First-principles data

Task: estimate the r²SCAN result for the Ba₄RuIr₂O₁₀ (010) surface in Cmc2₁ (terminated by 2 O over 2 Ba and RuIrO₂).
Answer: outer atoms move out from slab middle (O) -0.02 Å

Task: estimate the r²SCAN result for the Co₃ZnGa₂ (100) surface in P4/mmm (terminated by half a plane of ZnGa₂ over 3 Co).
Answer: outer atoms move out from slab middle (Zn) -0.08 Å and outer atoms move out from slab middle (Ga) -0.14 Å

Q: What does r²SCAN give for the Ca₄Al₂Si₂O₁₁ (100) surface in C2 (terminated by Ca over half a plane of O and O)?
A: The outer atoms move out from slab middle (Ca) is 0.16 Å.

Task: estimate the r²SCAN result for the Zr₂Ni₂InSb (001) surface in I4̄2d (terminated by half a plane of Ni over Zr₂InSb).
Answer: outer atoms move out from slab middle (Ni) -0.28 Å

Q: What does r²SCAN give for the CuCrS₂ (112̄0) surface in R3m (terminated by CuCrS₂ over CuCrS₂)?
A: The outer atoms move out from slab middle (Cr) is -0.29 Å, the outer atoms move out from slab middle (Cu) is -0.57 Å and the outer atoms move out from slab middle (S) is 0.07 Å.

Q: What does r²SCAN give for the GdNiIn₂ (100) surface in Cmcm (terminated by GdNiIn₂ over GdNiIn₂)?
A: The outer atoms move out from slab middle (Gd) is -0.11 Å, the outer atoms move out from slab middle (Ni) is -0.17 Å and the outer atoms move out from slab middle (In) is 0.13 Å.

Q: What does r²SCAN+rVV10 give for the Nb₇S₁₂ (001) surface in C2/m (terminated by 3 S over 3 Nb)?
A: The outer atoms move out from slab middle (S) is 0.00 Å.

Q: What does r²SCAN give for the Li₂AuSn₂ (001) surface in I4₁/amd (terminated by half a plane of Au over LiSn)?
A: The outer atoms move out from slab middle (Au) is -0.67 Å.

Task: estimate the r²SCAN result for the Ba₂Cu₃AuSb₄ (112) surface in P4̄m2 (terminated by CuSb over Ba₂CuAuSb₂).
Answer: outer atoms move out from slab middle (Sb) 0.10 Å and outer atoms move out from slab middle (Cu) -0.55 Å

Task: estimate the r²SCAN result for the LiRhF₆ (011̄2) surface in R3̄ (terminated by F over 2 F).
Answer: outer atoms move out from slab middle (F) 0.04 Å

Q: What does r²SCAN give for the Ag₂P₂O₇ (111̄) surface in C2/m (terminated by O over O)?
A: The outer atoms move out from slab middle (O) is -0.65 Å.

Task: estimate the r²SCAN+U result for the rutile MnF₂ (101) surface in P4₂/mnm (terminated by F over Mn).
Answer: outer atoms move out from slab middle (F) -0.14 Å

Task: estimate the r²SCAN result for the (100) surface of LaRh5Si2 in Immm (ending in LaRh5Si2 over LaRh5Si2).
Answer: outer atoms move out from slab middle (Rh) -0.10 Å, outer atoms move out from slab middle (Si) -0.08 Å and outer atoms move out from slab middle (La) -0.05 Å

Q: What does r²SCAN+rVV10 give for the MgMoTeO₆ (001) surface in P2₁2₁2 (terminated by 2 O over Mo)?
A: The outer atoms move out from slab middle (O) is -0.01 Å.

Q: What does r²SCAN give for the (101) surface of TmFe2Si2 in I4/mmm (ending in half a plane of Tm over Fe)?
A: The outer atoms move out from slab middle (Tm) is -0.29 Å.

Q: What does r²SCAN give for the (110) surface of half-Heusler YNiBi in F-43m (ending in YNiBi over YNiBi)?
A: The outer atoms move out from slab middle (Y) is -0.08 Å, the outer atoms move out from slab middle (Ni) is -0.22 Å and the outer atoms move out from slab middle (Bi) is 0.17 Å.